First-principles data

indium zinc oxide (amorphous, 1 In per 3 Zn), Zn atom (bonded to 4 O; 3.70 Å from the defect) at an O vacancy (charge 0; the missing O was bonded to 1 In and 3 Zn; nearest metals Zn at 1.8 Å, Zn at 1.9 Å, In at 2.2 Å, Zn at 2.8 Å and Zn at 3.4 Å)
functional: HSE06 on r²SCAN geometries
remark: such values missed their lab check; a learned potential made the glass
QCC C_Q for Zn-67: 22.9 MHz

amorphous In-Zn oxide (In:Zn = 1:2), Zn atom (bonded to 5 O at 2.00 to 2.22 Å), defect-free, quenched sample 7
functional: r2SCAN
remark: such values missed their lab check; a learned potential made the glass
QCC C_Q for Zn-67: 10.5 MHz
asymmetry parameter of the nuclear quadrupole interaction: 0.22

gallium zinc oxide (amorphous, 1 Ga per 1 Zn), Zn atom (bonded to 4 O; 3.57 Å from the defect) at interstitial H (charge -1; as a hydroxyl; nearest metals Zn at 2.2 Å, Zn at 2.3 Å, Ga at 2.4 Å, Ga at 2.5 Å and Zn at 2.6 Å)
functional: LAK on r²SCAN geometries
remark: such values missed their lab check; a learned potential made the glass; metals trap two of the electrons; includes a lasting rearrangement of the glass
QCC C_Q for Zn-67: 41.6 MHz

indium zinc oxide (amorphous, 1 In per 5 Zn), Zn atom (bonded to 4 O; 3.76 Å from the defect) at an O vacancy holding two H (charge 0; as two H on metals; the missing O was bonded to 2 In and 2 Zn; nearest metals Zn at 2.1 Å, Zn at 2.1 Å, In at 2.2 Å, In at 2.8 Å and Zn at 3.2 Å)
functional: LAK on r²SCAN geometries
remark: such values missed their lab check; a learned potential made the glass
QCC C_Q for Zn-67: 25.6 MHz

amorphous 2:1:2 indium-gallium-zinc oxide, Zn atom (bonded to 3 O; to 4 O without the defect; 2.34 Å from the defect) at an O vacancy holding two H (charge +2; as one H on metal and a hydroxyl; the missing O was bonded to 2 In and 1 Zn; nearest metals In at 1.8 Å, Zn at 2.5 Å, Zn at 2.7 Å, In at 2.8 Å and Zn at 3.2 Å)
functional: LAK on r²SCAN geometries
remark: such values missed their lab check; a learned potential made the glass; the structure isn't a minimum in HSE06; includes a lasting rearrangement of the glass
QCC C_Q for Zn-67: 51.9 MHz

gallium zinc oxide (amorphous, 1 Ga per 2 Zn), Zn atom (bonded to 4 O at 1.92 to 2.03 Å), sample 3, generated by quenching, no defect introduced
functional: r2SCAN
remark: such values missed their lab check; a learned potential made the glass
QCC C_Q for Zn-67: 20.1 MHz
asymmetry parameter of the nuclear quadrupole interaction: 0.38

gallium zinc oxide (amorphous, 1 Ga per 5 Zn), Zn atom (bonded to 4 O; 3.91 Å from the defect) at an O vacancy (charge +2; the missing O was bonded to 4 Zn; nearest metals Zn at 2.1 Å, Zn at 2.6 Å, Zn at 2.7 Å, Zn at 2.8 Å and Zn at 3.4 Å)
functional: HSE06 on r²SCAN geometries
remark: such values missed their lab check; a learned potential made the glass
QCC C_Q for Zn-67: -8.0 MHz

amorphous 1:4:1 indium-gallium-zinc oxide, Zn atom (bonded to 4 O at 1.91 to 1.98 Å), sample 7, generated by quenching, no defect introduced
functional: r2SCAN
remark: such values missed their lab check; a learned potential made the glass
QCC C_Q for Zn-67: 17.0 MHz
asymmetry parameter of the nuclear quadrupole interaction: 0.47

amorphous In-Zn oxide (In:Zn = 2:1), Zn atom (bonded to 5 O; to 4 O without the defect; 2.88 Å from the defect) at interstitial H (charge -1; as a hydroxyl; nearest metals Zn at 2.4 Å, Zn at 2.7 Å, Zn at 2.7 Å, In at 2.8 Å and In at 2.9 Å)
functional: LAK on r²SCAN geometries
remark: such values missed their lab check; a learned potential made the glass; it may ionize in a larger cell; metals trap two of the electrons, and in HSE06 such forms are almost never as stable as charge +1; includes a lasting rearrangement of the glass
QCC C_Q for Zn-67: 17.7 MHz

amorphous 3:2:1 indium-gallium-zinc oxide, Zn atom (bonded to 4 O; 2.91 Å from the defect) at interstitial H (charge +1; as a hydroxyl; nearest metals Ga at 2.4 Å, Zn at 2.5 Å, Ga at 2.8 Å, Zn at 2.9 Å and Ga at 3.1 Å)
functional: r2SCAN
remark: such values missed their lab check; a learned potential made the glass
QCC C_Q for Zn-67: -21.9 MHz
asymmetry parameter of the nuclear quadrupole interaction: 0.38

amorphous 10:1:1 indium-gallium-zinc oxide, Zn atom (bonded to 4 O; 3.71 Å from the defect) at an O vacancy (charge 0; the missing O was bonded to 4 In; nearest metals In at 1.7 Å, In at 2.0 Å, In at 2.5 Å, In at 2.9 Å and Zn at 3.7 Å)
functional: HSE06 on r²SCAN geometries
remark: such values missed their lab check; a learned potential made the glass; the sign means little, as η is near 1
QCC C_Q for Zn-67: -17.0 MHz

amorphous 1:3:6 indium-gallium-zinc oxide, Zn atom (bonded to 4 O; 3.85 Å from the defect) at an O vacancy holding two H (charge +2; as one H on metal and a hydroxyl; the missing O was bonded to 2 Ga and 1 Zn; nearest metals Ga at 1.8 Å, Ga at 1.9 Å, Zn at 2.6 Å, Zn at 3.2 Å and Ga at 3.4 Å)
functional: HSE06 on r²SCAN geometries
remark: such values missed their lab check; a learned potential made the glass
QCC C_Q for Zn-67: 16.4 MHz